Computed values

Task: estimate the MACE-MPA-0 (machine-learned potential) result for Hg1 Pb1 Te2 in P4/mmm.
Answer: lowest zone-centre optic mode frequency (negative when imaginary) 14.61 cm⁻¹

Q: What does r2SCAN+rVV10 give for Ag1 Na1 Se1 in P4/nmm?
A: The second-order elastic constant C$_{13}$ is 30.38 GPa, the second-order elastic constant C$_{33}$ is 71.81 GPa, the second-order elastic constant C$_{44}$ is 17.93 GPa, the Voigt-Reuss-Hill Poisson ratio ν$_{VRH}$ is 0.298, the longitudinal acoustic velocity (polycrystalline average) is 3.577 km/s and the S-wave velocity of the polycrystalline material is 1.918 km/s.

Task: estimate the EAM (force field) result for Ni1 W3 in Fm$\bar{3}$m.
Answer: longitudinal acoustic velocity (polycrystalline average) 4.842 km/s, S-wave velocity of the polycrystalline material 2.640 km/s and Θ$_{D}$ (elastic) 354.7 K

Task: estimate the PBEsol result for ordered Ga$_{0.8}$In$_{0.2}$P$_{0.8}$As$_{0.2}$ in R3m.
Answer: calculated density 4.550 g/cm3, mean nearest-neighbour distance 2.380 angstrom, length of lattice vector a 3.936 angstrom, unit cell dimension c 48.36 angstrom and average In-site bond length (4 nearest neighbors) 2.492 angstrom

Task: estimate the PBEsol result for ordered Ga$_{1.5}$Al$_{0.5}$O$_{3}$ in R3.
Answer: mean atomic volume 9.4 Å³/atom

Task: estimate the PBE result for C2 Cr1 Ta1 in P3m1 (constrained to the TaCrN$_{2}$ lattice).
Answer: mean nearest-neighbour distance 1.945 angstrom and average C-site bond length (4 nearest neighbors) 1.979 angstrom

Task: estimate the PBE+U result for Ba2 Co1 In1 O5 in Imma.
Answer: mean atomic volume 16.1 Å³/atom

Task: estimate the HSE06@PBE result for O6 Si2 Sn1 in C2.
Answer: calculated smallest direct gap 5.444 eV

Task: estimate the AM05 result for ordered W$_{0.5}$Mo$_{0.5}$ in Cmmm (uniaxially strained by -1.6% along [001]).
Answer: lowest zone-centre optic mode frequency (negative when imaginary) 152.2 cm⁻¹

Task: estimate the PBEsol result for Co6 Ta1 Ti1 in P4/mmm (uniaxially strained by +3% along [100]).
Answer: density of states N(E) averaged over approximately E$_{F}$ ± 0.2 eV 1.149 states/eV per atom, energy relative to the unstrained structure 7.217 meV/atom and stress along the uniaxial loading direction (positive for tension) 7.103 GPa

Q: What does optB86b-vdW give for cubic potassium hexabromorhenate(IV) in Fm$\bar{3}$m (remark: not the ground state)?
A: The calculated electronic band gap is 0.81 eV.

Task: estimate the MACE-MPA-0 (machine-learned potential) result for Hf1 Se6 Te2 W3 in P$\bar{6}$m2 (remark: doubtful: it includes the strain energy of another functional's geometry).
Answer: formation energy -0.58 eV/atom